T′-La2CuO4 in I4/mmm, Ti substituting for Cu, 1 in 5
functional: GGA-PBEsol
density of states N(E) averaged over approximately EF ± 0.4 eV: 0.127 states/eV per atom
spin polarization near the Fermi level: 29.53 %
net magnetic moment of the simulation cell (spin only): 0.444 Bohr magnetons
highest spin magnetic moment among all atomic sites: 0.283 Bohr magnetons